ZnTe (F-43m) with I on 3.12% of the Te sites (5.6×10²⁰ cm⁻³) (periodic array of neutral dopants, at the undoped r2SCAN+rVV10 lattice, no spin-orbit coupling) was studied in r²SCAN (remark: not checked against measurements), where its valence-band shift ΔE$_v$ relative to the undoped crystal, aligned at the host cores equals -0.062 eV, its retained spectral weight at the valence band maximum (VBM) equals 98 %, its I-projected weight of the valence-band edge equals 1.0 %, its doping-induced conduction band edge shift (aligned at the host cores) equals -0.068 eV, its unfolded weight at the conduction band edge E$_c$ equals 98 % and its iodine character of the conduction band edge equals 1.7 %.